Sr2CaSn9 in P4/mmm
functional: r2SCAN
intensity reflection coefficient at 450 nm: 80 %
intensity reflection coefficient at 550 nm: 84 %
intensity reflection coefficient at 633 nm: 84 %
intensity reflection coefficient at 650 nm: 83 %

Fr2NaAlSb2 in Ibam
functional: r²SCAN+rVV10
mean Bader charge on francium atoms: 0.68 e
mean Bader charge on sodium atoms: 0.79 e
mean Bader charge on aluminum atoms: 1.59 e
mean Bader charge on antimony atoms: -1.87 e

C14H14O2 in P-1
functional: r²SCAN+rVV10
closest C–H contact distance: 1.08 Å
closest C–O contact distance: 1.21 Å
minimum C–C interatomic distance: 1.34 Å

PtAg6Au in P4/mmm
functional: r2SCAN
perceptual lightness L*: 86
a* (CIELAB colour): 2
b* value: 11
C*ab: 11

Na2Li2NiTeO6 in C2
functional: r²SCAN+U
energy above the hull (EAH): 30 meV/atom
ρ_calc: 4.55 g/cm³
ΔEf with SOC: -1.765 eV per atom

YIrAl4 in Cmcm
functional: r2SCAN
perceptual lightness L*: 80
a* (CIELAB colour): 2
b* value: 2
C*ab: 3

Zr4CuAu in P4/mmm
functional: r2SCAN
bare Drude plasma energy: 3.34 eV
unscreened plasma energy (minimum over polarisation directions): 2.97 eV
lowest plasmon frequency: 13.75 eV
solar absorptance αs (opaque): 40 %
daylight transmission at 10 nm thickness: 17 %
spectral width of the hyperbolic regime: 0.00 eV

MgP4O6Cl10 in P-1
functional: r²SCAN+rVV10
⟨V_Bader⟩(Mg): 4.6 Å3
⟨V_Bader⟩(P): 4.6 Å3
⟨V_Bader⟩(O): 17.5 Å3
⟨V_Bader⟩(Cl): 32.3 Å3